SevenNet-l3i5 (machine-learned potential) run on Ca₂MgPdPt (Imm2, #44) finished: min. optical phonon freq. at Γ (imag. as negative) = 72.97 cm^-1
HSE03 run on Ge5Si7 (P3m1), P substituting for Si (site 4 of 7), 1 in 21 (remark: doubtful: the step to a band edge, which was taken from another method's bands, may not hold here) finished: calculated energy separation between the highest filled and lowest empty states = 0.000 eV
hybrid DFT (HSE06) run on chalcopyrite AgGaSe2 (I-42d) finished: calculated band gap = 1.31 eV; vs observed: band gap = 1.83 eV (chalcopyrite, 300 K)
PET-OMat-S (machine-learned potential) run on Hg₃MgTe₅Zn (100) (Imm2, #44), slab thickness = 4.5 Å finished: surface energy σ = 0.13 J/m2
DFT-PBEsol run on AlGaN₂ (Cm, #8), substitutional Ge impurity at the Ga site (GeGa) (site 1 of 3), 1 of 9 replaced finished: substitutional energy = 2.59 eV
revTPSS run on wüstite (FeO) finished: net spin moment = 2.00 μB per atom
Stillinger-Weber (force field) run on wurtzite CdS (101̄0), slab thickness = 10.9 Å finished: surface energy σ = 0.80 J/m2
r²SCAN+rVV10 run on AlIn (P4/mmm), Pb substituting for In, 1 in 16 (remark: doubtful) finished: substitutional energy = 0.32 eV
DFT (r2SCAN) run on chalcopyrite CuGaTe₂ finished: a = 6.032 angstrom, unit-cell parameter c = 12.02 angstrom, density = 5.900 g/cm3, average distance from each atom to its closest neighbor = 2.590 angstrom, minimum atomic pair distance r_min = 2.570 angstrom; vs observed: a = 6.013, c = 11.93 Å (chalcopyrite, 298 K), density = 5.99 g/cm³ (chalcopyrite)
SevenNet-0 (machine-learned potential) run on AlIn₃P₄ (P4̄3m, #215) finished: atomic volume = 24.9 Å^3/atom
DFT-PBE run on rokühnite (Cl₂FeH₄O₂), substitutional N impurity at the O site (NO), N doping level: 12.5% finished: total magnetic moment per cell = 17 μB, maximum local spin moment = 3.696 μB
MACE-MPA-0 (machine-learned potential) run on NaLiTa2O6 (Cmmm) finished: atomic volume = 12.0 Å^3/atom
revTPSS run on Ag₆AsO₈Sb (P23, #195) finished: atomic volume = 14.9 Å^3/atom
PET-OMat-S+D3(BJ) (machine-learned potential) run on BiSbTe₃ (R3m, #160), neutral Bi vacancy defect (VBi), pure-element reservoirs, 35-atom supercell finished: formation enthalpy = 1.72 eV
DFT-PBEsol run on Pb₂Se₂SnTe (C2/m, #12), substitutional Sb impurity at the Sn site (SbSn), 1 of 5 replaced (remark: doubtful) finished: substitutional energy = 0.65 eV
DFT-PBE run on CGe₆Si (P3m1, #156), substitutional P impurity at the Ge site (PGe) (site 5 of 6), 1 of 24 replaced finished: a = 3.855 angstrom, unit-cell parameter c = 12.65 angstrom, average bond length at the dopant site (4 nearest neighbors) = 2.397 angstrom, change in average atomic volume = -0.545 %